Computed values

SrBiO₃ [C2/c]; AM05; computed widest gap near the Fermi level: 0.701 eV; computed gap between filled and empty levels: 0.701 eV
ordered SiS₀.₅Se₁.₅ [Cm], antimony-on-silicon substitution, 8.33% Sb; HSE06+D3(BJ); computed widest gap near the Fermi level: 1.396 eV; computed gap between filled and empty levels: 0.955 eV; net spin moment of the cell: 1 μB; largest spin moment on one atom: 0.204 μB